DFT results

Calculations on Si at the Rh(111)/bcc Ta(110) coincidence interface (one impurity atom per 0.75 nm², near-coincidence match of 6:5 surface cells, in-plane rotation 19.5°, misfit accommodated by straining the tantalum -0.4% and -2.4%) with RPBE (remark: the same calculation in r2SCAN missed its lab check; an idealized interface, with no sites tried inside the Ta; the conductor would break within itself first) yield a free-surface minus interface segregation energy per solute atom (Rice-Wang, negative = embrittling), with the solute on the Rh fracture surface of -0.38 eV.